Relaxed structures from a DFT study of these cases:
- a Ga dangling bond (backed by three As) with added H near the interface of Al2O3 on In0.5Ga0.5As(110)
- a Ga dangling bond (backed by three As) near the interface of Al2O3 on In0.5Ga0.5As(110)

They can include metastable forms and reference structures, such as a clean host or a free molecule. Learned potentials proposed many of the starting structures, and made any amorphous part.

A periodic cell (Al60As54Ga30H4In24O90), relaxed in r2SCAN:
262
Lattice="11.849 0 0 0 12.4576 0 0.4713 -0.3127 30.4117" pbc="T T T"
As 1.688 4.147 0.128
As 1.647 8.241 0.172
As 7.364 8.265 0.185
As 1.661 0.002 0.299
As 7.821 4.146 0.431
Ga 3.124 6.21 0.478
Ga 9.077 1.904 0.642
Ga 8.901 6.457 0.662
Ga 8.943 10.027 0.735
Ga 2.81 2.12 0.833
Ga 2.76 10.31 0.777
As 7.74 12.283 0.805
H 8.556 12.3 2.081
In 0.254 4.141 2.335
In 0.301 8.23 2.425
In 6.142 4.181 2.502
As 10.463 6.209 2.547
In 6.076 8.226 2.472
In 0.198 12.372 2.481
As 10.513 2.044 2.615
As 4.486 2.133 2.615
As 4.458 6.178 2.58
As 4.423 10.273 2.586
As 10.474 10.254 2.634
In 5.866 12.41 2.696
As 1.762 -0.042 4.612
Ga 9.04 2.035 4.638
As 1.724 4.134 4.563
As 7.701 4.123 4.617
Ga 9.074 6.201 4.627
As 1.771 8.234 4.61
As 7.672 8.257 4.578
As 7.64 -0.041 4.661
Ga 3.096 2.073 4.682
Ga 3.155 6.17 4.654
Ga 3.099 10.323 4.673
Ga 9.032 10.33 4.651
In 0.165 -0.03 6.685
As 10.405 2.035 6.711
As 4.484 2.051 6.743
In 0.153 4.114 6.66
In 6.107 4.114 6.71
As 4.498 6.179 6.721
As 10.409 6.189 6.715
In 0.153 8.264 6.668
In 6.097 8.253 6.679
As 4.504 10.338 6.702
As 10.412 10.351 6.7
In 6.084 -0.027 6.766
Ga 3.121 10.344 8.744
As 1.762 -0.03 8.769
As 7.695 -0.026 8.826
Ga 9.062 2.045 8.801
Ga 3.115 2.058 8.814
As 1.741 4.122 8.763
As 7.696 4.114 8.805
Ga 3.113 6.193 8.762
Ga 9.06 6.193 8.801
As 1.749 8.272 8.755
As 7.702 8.268 8.762
Ga 9.055 10.353 8.766
In 0.171 -0.025 10.85
As 4.5 6.183 10.807
In 6.1 8.251 10.833
As 4.528 10.344 10.768
As 10.408 10.355 10.829
In 6.083 -0.008 10.895
As 4.483 2.054 10.9
As 10.417 2.053 10.885
In 0.18 4.114 10.874
In 6.107 4.117 10.895
As 10.428 6.191 10.886
In 0.169 8.28 10.852
Ga 3.199 10.342 12.822
Ga 8.972 10.371 12.839
As 1.807 -0.063 12.912
As 1.804 4.112 12.945
Ga 3.159 6.187 12.863
As 1.808 8.276 12.904
As 7.667 8.254 12.934
As 7.656 0.018 12.985
Ga 3.16 2.032 13.007
Ga 9.038 2.065 12.961
As 7.668 4.146 13.016
Ga 9.068 6.21 12.969
In 11.881 -0.089 14.83
As 4.701 10.437 14.79
As 10.309 10.306 14.861
As 10.484 2.068 14.99
In 12.078 4.117 15.03
As 4.426 6.186 14.972
As 10.506 6.216 15.026
In 6.07 8.215 15.027
In 12.032 8.379 14.966
In 6.058 4.11 15.127
As 4.489 2.032 15.155
In 6.312 0.066 15.269
Ga 3.091 10.468 16.569
Ga 2.669 6.487 16.684
As 1.635 -0.027 16.901
Ga 8.941 10.271 16.916
Ga 2.835 2.096 17.026
As 7.954 3.844 16.994
Ga 9.06 6.03 17.021
As 7.613 8.064 17.157
As 1.559 8.621 17.159
Ga 9.64 1.766 17.333
As 1.512 4.309 17.31
As 7.836 -0.011 17.416
H 4.375 10.915 17.792
H 7.17 4.025 18.279
O 3.57 6.611 18.349
O 10.325 9.987 18.293
O 10.851 2.842 18.466
O 3.381 1.456 18.898
O 9.976 5.562 18.875
O 10.479 0.5 19.003
Al 11.347 4.463 19.139
O 4.971 4.045 19.157
Al 10.945 11.344 19.236
Al 2.05 0.15 19.279
Al 3.776 5.259 19.421
O 5.121 8.995 19.406
Al 4.782 10.736 19.419
Al 3.829 7.823 19.607
Al 7.005 8.427 19.602
O 8.003 9.87 19.636
Al 9.707 9.098 19.724
O 0.751 11.192 19.773
O 8.728 7.659 19.896
Al 11.149 1.833 19.98
Al 4.004 2.668 20.016
O 3.178 11.251 20.037
O 6.18 11.559 20.001
O 2.749 4.068 20.246
O 1.084 1.373 20.279
Al 8.976 6.022 20.268
O 5.903 2.265 20.432
Al 6.229 3.982 20.422
O 0.675 5.681 20.411
O 2.262 8.345 20.355
O 7.329 5.365 20.538
O 4.482 6.479 20.544
Al 1.9 10.108 20.535
O 11.26 8.528 20.655
Al 6.232 0.625 20.785
O 10.903 3.598 20.759
O 10.021 10.724 20.763
Al 8.017 11.158 20.759
Al 0.759 7.383 20.911
O 7.975 0.477 21.107
O 6.611 7.944 21.339
Al 1.637 4.601 21.515
Al 5.907 6.306 21.609
O 10.613 1.162 21.673
O 3.519 2.129 21.691
Al 1.83 1.776 21.82
O 5.427 4.482 21.931
O 9.795 5.915 21.888
Al 11.162 9.938 21.966
O 5.188 0.383 22.111
O 1.179 9.959 22.146
Al 8.949 1.366 22.23
Al 10.164 4.176 22.267
O 4.81 10.072 22.258
O 7.667 10.443 22.368
O 1.104 3.191 22.535
Al 6.308 9.242 22.521
O 8.698 3.11 22.606
O 2.599 5.434 22.726
O 0.542 7.059 22.714
O 1.375 0.479 22.956
Al 4.788 1.942 23.022
Al 10.6 7.136 23.016
Al 11.427 0.405 23.052
O 5.164 6.582 23.171
O 10.397 8.865 23.168
Al 4.721 11.531 23.22
O 11.009 11.222 23.288
Al 4.301 5.015 23.361
O 8.884 0.39 23.706
O 11.088 4.359 23.742
Al 1.941 9.666 23.721
O 6.421 1.945 23.897
Al 1.946 6.613 23.933
O 2.859 8.181 23.863
Al 7.899 11.324 23.925
Al 7.555 3.282 24.119
O 4.238 3.398 24.056
O 4.071 0.744 24.215
O 6.171 8.668 24.183
O 3.088 10.97 24.181
O 6.216 11.66 24.208
Al 0.431 2.956 24.322
O 11.123 1.535 24.362
Al 4.518 7.662 24.396
Al 2.322 0.485 24.492
O 10.103 6.701 24.638
Al 10.686 10.021 24.594
O 6.889 4.739 24.663
O 3.579 6.015 24.914
O 0.658 9.656 24.911
O 2.015 2.181 24.955
O 8.834 10.247 24.95
Al 9.441 1.237 25.233
Al 5.961 0.639 25.277
Al 11.208 5.314 25.276
O 8.783 2.893 25.352
O 0.881 6.375 25.399
Al 3.654 2.724 25.572
O 12.062 3.815 25.875
Al 6.541 8.487 25.9
O 7.69 0.457 25.977
Al 3.281 11.029 26.02
O 2.01 -0.202 26.092
O 7.503 6.986 26.105
O 4.8 8.182 26.125
Al 9.25 7.016 26.171
Al 6.82 5.293 26.3
O 4.898 11.445 26.331
O 5.01 1.794 26.366
O 10.744 10.319 26.371
Al 3.755 5.578 26.638
O 2.968 3.952 26.729
O 10.173 5.629 26.773
O 2.488 9.691 26.841
Al 0.623 9.936 26.771
Al 8.956 10.089 26.783
O 10.059 1.396 26.877
O 7.113 9.802 26.932
O 5.344 5.423 27.096
Al 1.161 6.803 27.145
Al 8.954 3.027 27.155
Al 1.303 3.65 27.265
O 9.431 8.362 27.291
O 2.88 6.939 27.433
O 7.702 4.284 27.491
Al 3.715 8.545 27.519
O 12.124 8.261 27.585
Al 7.891 0.321 27.739
Al 5.733 10.71 27.705
O 0.921 1.964 27.844
Al 1.733 0.308 27.859
O 0.722 5.255 27.957
O 0.471 11.437 27.985
O 9.05 11.449 27.99
Al 4.948 1.199 28.102
Al 11.059 1.838 28.237
O 6.259 -0.146 28.318
O 3.377 0.549 28.261
O 8.019 1.97 28.289
O 10.376 3.486 28.319
Al 10.835 5.187 28.357
O 4.708 9.561 28.502
Al 10.644 8.239 28.625
Al 10.697 11.465 28.794
Al 6.932 3.303 28.869
O 5.413 2.547 29.073
O 10.499 6.589 29.358
O 10.68 0.697 29.509
O 10.57 9.796 29.5
H 4.682 5.912 29.759
